When Ge3La2Si3Zn (#38) is calculated with SevenNet-0 (machine-learned potential), the heat of formation is -0.39 eV per atom. We ran LDA on B3Ga3N5Sb (#156) (remark: doubtful: it includes the strain energy of another functional's geometry) and found that its heat of formation is 0.35 eV per atom. We ran PBE on GeMg2O6Ti (#146) (remark: doubtful: it includes the strain energy of another functional's geometry) and found that its heat of formation is -2.49 eV per atom. When PdS2 (#164) is calculated with SCAN (remark: doubtful: it includes the strain energy of another functional's geometry), the heat of formation is -0.26 eV per atom. In experiments on PdS2 (Pbca), the formation enthalpy is -81.2 kJ/mol (298 K). When CoIrNi2Si4 (#6) is calculated with PET-OMat-S (machine-learned potential), the heat of formation is -0.54 eV per atom. When Nb3S8Ta (#187) is calculated with PBE+D3(BJ), the heat of formation is -1.18 eV per atom. When Hf2O6Zr (#164) is calculated with PBEsol, the heat of formation is -3.59 eV per atom. When NbS4Sc (#82) is calculated with r2SCAN+D3(BJ), the heat of formation is -1.33 eV per atom. We ran LDA on BiO2ScTe (#107) (remark: doubtful: it includes the strain energy of another functional's geometry) and found that its heat of formation is -2.01 eV per atom. We ran SevenNet-0 (machine-learned potential) on InLi3O2 (#64) (remark: doubtful: it relaxed to a cell whose proportions differ from the given one's by over 8%) and found that its heat of formation is -1.31 eV per atom. We ran PBEsol on AlGaIn2Se6 (#146) (remark: doubtful: it includes the strain energy of another functional's geometry) and found that its heat of formation is -0.52 eV per atom. We ran LDA on Mn2O6TiZr (#146) and found that its heat of formation is -2.70 eV per atom. When O6Pb2RuZr (#123) is calculated with PBE (remark: doubtful: it includes the strain energy of another functional's geometry), the heat of formation is -1.63 eV per atom. When Al3BN6Sc2 (#156) is calculated with PBE, the heat of formation is -1.15 eV per atom. When BrCsI5RbSn (#44) is calculated with PBEsol, the heat of formation is -1.15 eV per atom. We ran SevenNet-l3i5+D3(BJ) (machine-learned potential) on LaO8ScTa2 (#3) and found that its heat of formation is -3.22 eV per atom.